First-principles data

Ag2Ga5 (R-3m) was studied in DFT-r2SCAN, where its calculated band gap E_g equals 0.00 eV.
Hf2Ni9Sb (P4/mmm) was studied in DFT-r2SCAN, where its calculated band gap E_g equals 0.00 eV.